{"compound": "amorphous InGaZnO4 of low density (5.53 g/cm³)", "system": "O atom (bonded to 3 Ga; 3.15 Å from the defect) at an O vacancy holding one H (charge +1; as H on metal; the missing O was bonded to 3 Ga and 1 Zn; nearest metals Ga at 2.1 Å, Zn at 2.2 Å, Ga at 2.4 Å, Ga at 2.5 Å and Ga at 3.1 Å)", "method": "r2SCAN", "remark": "not checked against measurements; a learned potential made the glass; the structure isn't a minimum in HSE06; without the cell's charged background, about 0.2 eV higher per unit of positive charge; with the core hole its sign may differ", "O 1s BE shift (initial state only) vs. mean O BE of the defect-free film [eV]": 0.47, "initial-state O 1s core-level binding energy shift relative to the same atom in the defect-free structure [eV]": 0.27}